{"compound": "NbSSe", "system": "sheet", "method": "DFT (r2SCAN)", "calculated E_gap [eV]": 0.0}
{"compound": "Ti2AlC MAX phase", "space_group": "P63/mmc", "measured": "band gap = 0 eV (MAX phase, a metal, no gap)", "method": "DFT-PBE", "calculated E_gap [eV]": 0.0}